- hexagonal FeTa6P2 (space group P-62m, hexagonal), +2.25% shear strain between [1-100] and [11-20]: TM theoretical band gap E_g 0.00 eV
- orthorhombic Ga6Co5Mn (space group Cmmm, orthorhombic): optPBE-vdW theoretical band gap E_g 0.00 eV
- YCo2Si2 (space group I4/mmm), at 20 GPa: r2SCAN theoretical band gap E_g 0.00 eV
- cubic GaVF3 (space group Pm-3m, cubic): r2SCAN theoretical band gap E_g 0.38 eV
- tetragonal NiRu2Mo (space group P4/mmm, tetragonal): WC theoretical band gap E_g 0.00 eV
- trigonal SnHf3S7Se (space group P3m1, trigonal): HSE06+D3(BJ) theoretical band gap E_g 1.25 eV
- rhombohedral PtSrCl6 (space group R-3m, rhombohedral), on the lattice of SrPtBr6: optB88-vdW theoretical band gap E_g 1.81 eV
- rhombohedral Zn17Y2 (space group R-3m, rhombohedral), +1.2% biaxial strain in the (0001) plane: BEEF-vdW theoretical band gap E_g 0.00 eV